Simulation summary

## SiI3N(CH3)2 on the Si/Ti-terminated C54 TiSi2(131) surface (a < b < c setting)
rev-vdW-DF2 results
remark: an adsorbed state has a lower form, perhaps behind a barrier; some starts fell apart, so it may be short-lived
zero-point energy change on adsorption: 0 eV
net Bader charge on the adsorbate: -0.28 e
work function change on adsorption (one adsorbate per 1.11 nm²): -0.14 eV
highest harmonic wavenumber of the adsorbate: 3024 cm-1

## CH3CHNCH3 adsorbed on Al-terminated Ni2Al3(10-11)
rev-vdW-DF2 results
zero-point energy change on adsorption: 0.04 eV
net Bader charge on the adsorbate: -1.55 e
work function change on adsorption (one adsorbate per 1.21 nm²): -0.22 eV
highest harmonic wavenumber of the adsorbate: 2985 cm-1

## Al(C2H5)2(acac) on Al-terminated NiAl(100), acac: acetylacetonate
rev-vdW-DF2 results
zero-point energy change on adsorption: -0.04 eV
net Bader charge on the adsorbate: -1.92 e
work function change on adsorption (one adsorbate per 1.49 nm²): -0.49 eV
highest harmonic wavenumber of the adsorbate: 3044 cm-1

## cyclo-CH2CH2CH2CH2CH2CH2CH2CH2_ads at the Pt(111) surface
rev-vdW-DF2 results
zero-point energy change on adsorption: -0.08 eV
net Bader charge on the adsorbate: 0.11 e
work function change on adsorption (one adsorbate per 1.29 nm²): -0.69 eV
highest harmonic wavenumber of the adsorbate: 2974 cm-1

## AlCpI2 adsorbed on Al/Cu-terminated θ-CuAl2(101)
rev-vdW-DF2 results
zero-point energy change on adsorption: -0.03 eV
net Bader charge on the adsorbate: -0.30 e
work function change on adsorption (one adsorbate per 1.41 nm²): -0.27 eV
highest harmonic wavenumber of the adsorbate: 3134 cm-1

## Ir(C2H4)2Cp adsorbed on Ir(211)
rev-vdW-DF2 results
remark: an adsorbate's ring lies on the surface, and has nearly left its metal; some starts fell apart, so it may be short-lived
zero-point energy change on adsorption: -0.17 eV
net Bader charge on the adsorbate: -0.28 e

## SiHBr3 adsorbate on Mo5Si3(110), Si-terminated
rev-vdW-DF2 results
zero-point energy change on adsorption: -0.02 eV
net Bader charge on the adsorbate: -0.07 e
work function change on adsorption (one adsorbate per 1.01 nm²): -0.16 eV
highest harmonic wavenumber of the adsorbate: 1916 cm-1

## Al/Ru-terminated RuAl(110) with adsorbed CH3CHO
rev-vdW-DF2 results
zero-point energy change on adsorption: -0.02 eV
net Bader charge on the adsorbate: -0.85 e
work function change on adsorption (one adsorbate per 1.01 nm²): -0.33 eV
highest harmonic wavenumber of the adsorbate: 3036 cm-1

## AlCpCl2 adsorbed on Al-terminated D023-ZrAl3(110)
rev-vdW-DF2 results
zero-point energy change on adsorption: -0.02 eV
net Bader charge on the adsorbate: -1.32 e
work function change on adsorption (one adsorbate per 1.47 nm²): -0.06 eV
highest harmonic wavenumber of the adsorbate: 3130 cm-1

## C6H6 adsorbed on the Rh (100) facet
rev-vdW-DF2 results
zero-point energy change on adsorption: -0.03 eV
net Bader charge on the adsorbate: -0.14 e
work function change on adsorption (one adsorbate per 1.16 nm²): -0.84 eV
highest harmonic wavenumber of the adsorbate: 3069 cm-1

## ring adsorbate cyclo[CH2CH2CH2CHCH] on η2-CuAl(001) (Al/Cu-terminated, b < c < a)
rev-vdW-DF2 results
zero-point energy change on adsorption: -0.01 eV
net Bader charge on the adsorbate: -1.33 e
work function change on adsorption (one adsorbate per 1.23 nm²): 0.04 eV
highest harmonic wavenumber of the adsorbate: 2976 cm-1